Computed values

compound, space group, theory, remark, B/G ratio, longitudinal sound velocity vL [km s⁻¹], vt [km s⁻¹], average sound velocity [km s⁻¹], T_Debye [K], lower limit of lattice thermal conductivity [W/m-K]
BaInAlF6, P3m1, r²SCAN, -, 2.49, 3.86, 1.98, 2.21, 270, 0.73
La2MgNbO6, P21/c, r²SCAN, -, 2.21, 6.26, 3.33, 3.72, 473, 1.3
BaMg11Pd, C2/m, r²SCAN, "metallic, and in good metals electrons carry most of the heat", 2.11, 4.81, 2.59, 2.89, 299, 0.67
yttrium scandium oxide YSc3O, P2_1/c, r²SCAN, "metallic, and in good metals electrons carry most of the heat", 1.57, 5.71, 3.35, 3.71, 403, 0.92
strontium lanthanum zinc oxide SrLa2ZnO5, I4/mcm, r²SCAN, -, 2.27, 5.30, 2.79, 3.12, 379, 1.0
V11Co, Immm, r²SCAN, "metallic, and in good metals electrons carry most of the heat", 4.07, 6.14, 2.64, 2.98, 379, 1.2
Sc3CuIn2 intermetallic, P4/mmm, r²SCAN, "metallic, and in good metals electrons carry most of the heat", 1.79, 4.88, 2.76, 3.07, 334, 0.77
IrY4Te2S, P2/m, r²SCAN+rVV10, "metallic, and in good metals electrons carry most of the heat", 1.90, 4.28, 2.38, 2.65, 266, 0.57
Ca2BiPdO6, P21/c, r²SCAN, "metallic, and in good metals electrons carry most of the heat", 2.41, 5.95, 3.07, 3.44, 438, 1.2
LaCoNi2Ga4, R-3m, r²SCAN, "metallic, and in good metals electrons carry most of the heat", 2.00, 4.84, 2.65, 2.95, 349, 0.89
Ti2AgSn intermetallic, P4/mmm, r²SCAN, "metallic, and in good metals electrons carry most of the heat", 1.81, 5.17, 2.92, 3.24, 367, 0.88
scandium bismuth arsenide Sc4Bi3As, Cmmm, r²SCAN+rVV10, "metallic, and in good metals electrons carry most of the heat", 1.73, 4.17, 2.38, 2.65, 269, 0.58